Calculated properties

A Hf atom (bonded to 6 O at 1.93 to 2.52 Å; 2.4 Å from the defect's centre; 1.4 Å into the orthorhombic Hf0.5Zr0.5O2 from the interface) at an O vacancy (charge +2; 0.4 Å into the orthorhombic Hf0.5Zr0.5O2 from the interface) in a stack of orthorhombic Hf0.5Zr0.5O2(100)/amorphous SiO2 stack was studied in r2SCAN ΔSCF on HSE06 geometries (remark: atoms' shifts narrowly missed their lab check; one small model of the interface; the alloy is an ordered stand-in; the frozen core made Hf's shifts 21% too large in test molecules; not converged with the cell's size), where its Hf 4f core-level shift from the average line within undefected orthorhombic-phase Hf0.5Zr0.5O2 equals 0.17 eV.
Within r2SCAN ΔSCF on HSE06 geometries, a Hf atom (bonded to 6 O at 2.00 to 2.27 Å; 3.1 Å from the defect's centre; 4.4 Å into the amorphous HfO2 from the interface) at an O vacancy (charge +2; 5.5 Å into the amorphous HfO2 from the interface) in a stack of non-crystalline HfO2 layer over a non-crystalline In3GaZn2O8 underlayer (remark: atoms' shifts narrowly missed their lab check; one small model of the interface; includes a wider rearrangement of the stack; atoms move off their sites; the frozen core made Hf's shifts 21% too large in test molecules; not converged with the cell's size) is found to have a ΔBE(Hf 4f) vs. the interior mean of defect-free amorphous HfO2 of 0.46 eV.